Ti3Ga [I4/mmm, tetragonal], (001)-plane biaxial strain: +3%, cell clamped out of plane / DFT-PBEsol / calculated band-gap energy 0.0 eV
Cu3AsSe4 [Pc, monoclinic] / PET-MAD-S 1.6 (machine-learned potential) / G_Hill 13.74 GPa / Hill Young's modulus EH 37.22 GPa / frequency of the highest optical mode at Γ in the computed cell 226.5 1/cm / energy relative to the ordered I-42m structure 51.31 meV atom⁻¹ / Poisson's ratio νH in the Hill approximation 0.355 / polycrystalline longitudinal elastic wave velocity vl 3.288 km/s [experiment: Cu3AsSe4 (I-42m): shear modulus = 25.2 GPa (298 K, ultrasound), Young's modulus = 70 GPa (298 K), longitudinal speed of sound = 3.5 km/s (298 K, ultrasound)]
In5Al2N3As4 [R3m] / DFT-r2SCAN / enthalpy of formation -0.2 eV per atom
C28H15N5 [P-1], at 1.5 GPa / rVV10 / density of states within about 0.4 eV of the Fermi energy 0.097 states/eV per atom
PuGa2 [P6/mmm, hexagonal], (11-20)-plane biaxial strain: +2.25%, cell clamped out of plane / DFT-PBEsol / magnetization M 1.9 μB/atom
Nb4Li3 [P6/mmm, hexagonal] / DFT-PBEsol / enthalpy of formation 0.4 eV per atom
Nb3Cr2Mo4 [P-3m1] / MACE-MPA-0 (machine-learned potential) / average volume per atom 16 Å³ per atom
BiGaCl6 [R-3, rhombohedral] / optB88-vdW (remark: doubtful) / directionally averaged hole effective mass (harmonic mean) 1.604 mₑ